Calculated properties

I6MgSn2 [C2/m] by DFT (LDA) => cell volume per atom 35.4 Å^3/atom